Computed values

Si(111):H, reaction GeCl4(g) + H* → GeCl3* + HCl(g) (exchange with a surface group; the two bonds swap partners) at a surface Si atom, 1.15 nm² cell / transition-state theory on RPBE//r2SCAN+rVV10 (remark: not checked against measurements) / log10 of the rate of crossing the barrier in s⁻¹ (from the gas at 1 Torr, per free site, 400 °C) -18.2 / log10 of the rate of crossing the barrier in s⁻¹ (from the gas at 1 Torr, per free site, 600 °C) -13.4 / log10 of the rate of crossing the barrier in s⁻¹ (from the gas at 1 Torr, per free site, 800 °C) -10.3 / log10 of the rate of crossing the barrier in s⁻¹ (from the gas at 1 Torr, per free site, 1000 °C) -8.1
bare siloxane-terminated α-quartz SiO2(0001), reaction GaMe3 → GaMe2* + Me* (dissociative adsorption), 1.44 nm² cell / transition-state theory on rev-vdW-DF2//r2SCAN+rVV10 (remark: r2SCAN+rVV10 missed its lab check on barriers; may be largely strain) / log10 of the rate of crossing the barrier in s⁻¹ (from the gas at 1 Torr, per free site, 100 °C) -35.4 / log10 of the rate of crossing the barrier in s⁻¹ (from the gas at 1 Torr, per free site, 200 °C) -28.3 / log10 of the rate of crossing the barrier in s⁻¹ (from the gas at 1 Torr, per free site, 300 °C) -23.6 / log10 of the rate of crossing the barrier in s⁻¹ (from the gas at 1 Torr, per free site, 400 °C) -20.3 / log10 of the rate constant of crossing the barrier in s⁻¹ (from the adsorbed state, 100 °C) -27.9 / log10 of the rate constant of crossing the barrier in s⁻¹ (from the adsorbed state, 200 °C) -19.7